First-principles data

Q: What does dielectric-dependent range-separated hybrid r²SCAN give for silicon adatom on free-standing single-layer 1T-SnS₂ (remark: the adatom has sunk in, nearly as a split interstitial; the same atoms are lower as another defect; a charge is only barely stable; such values missed their lab check)?
A: The transition level above valence band (-1/-2) is 3.47 eV, the transition level below conduction band (-1/-2) is 0.12 eV and the transition level relative to the vacuum level (-1/-2) is -4.56 eV.

Task: estimate the HSE06 result for Ni incorporated on the Sn sublattice in inverse spinel Zn₂SnO₄ in P4₁22 (remark: less sure for a partly filled d or f shell; the carriers may be the host's own; a charge may not be stable; the host's gap may be too narrow; this method missed its lab check).
Answer: transition level above valence band (+2/0) 0.54 eV and transition level below conduction band (+2/0) 2.77 eV

Task: estimate the r²SCAN+rVV10 result for Sn_Mo–H_ad complex in free-standing monolayer 2H-MoS₂ (remark: such values missed their lab check).
Answer: transition level above valence band (+1/0) 0.19 eV, transition level below conduction band (+1/0) 1.58 eV, transition level relative to the vacuum level (+1/0) -5.97 eV, transition level above valence band (0/-1) 0.98 eV, transition level below conduction band (0/-1) 0.79 eV and transition level relative to the vacuum level (0/-1) -5.18 eV

Task: estimate the HISS result for Ge on Ti's site in anatase TiO2 in I41/amd (net spin 1 μB at charge +1 and 0 μB at charge 0) (remark: the host itself traps this carrier about as well; this method missed its lab check).
Answer: transition level above valence band (+1/0) 1.19 eV and transition level below conduction band (+1/0) 3.28 eV

Task: estimate the r²SCAN with HSE06 band edges result for Rh on Dy's site in Dy2O3 in Ia-3 (on the 8a site with 6 O neighbours at a mean 2.28 Å) (remark: less sure for a partly filled d or f shell; the host's gap may be too narrow).
Answer: transition level above valence band (-1/-2) 4.11 eV and transition level below conduction band (-1/-2) 1.34 eV

Q: What does r2SCAN give for the Sn-C pair (Sn_In–C_O) in bixbyite In₂O₃ in Ia3̄ (lowest-energy configuration for each charge state) (remark: the pair may not be bound; its two charges lie on unlike sites or axes; not checked against measurements)?
A: The transition level above valence band (+2/0) is 1.52 eV, the pressure coefficient of the transition level's height above the valence band (+2/0) is -6 meV/GPa and the pressure coefficient of the transition level's depth below the conduction band (+2/0) is 40 meV/GPa.

Task: estimate the DD-r²SCAN result for the F-Hf pair (Fᵢ–Hf_In) in monoclinic InGaZnO₄ in P2/m (with an ordered cation distribution, In sublattice site surrounded by 6 O at 2.19 Å on average, net spin moment 0 μB when the charge is +2 and 1 μB when it is +1) (remark: the same atoms are lower as another defect).
Answer: transition level above valence band (+2/+1) 0.59 eV and transition level below conduction band (+2/+1) 3.49 eV

Q: What does HSE06 give for Cd incorporated on the Ta sublattice in orthorhombic Ta₃N₅ in Cmcm (Wyckoff position 8f, coordinated by 6 N at 2.09 Å on average)?
A: The transition level above valence band (+3/+1) is 0.97 eV, the transition level below conduction band (+3/+1) is 1.30 eV, the transition level above valence band (+1/0) is 1.16 eV and the transition level below conduction band (+1/0) is 1.11 eV.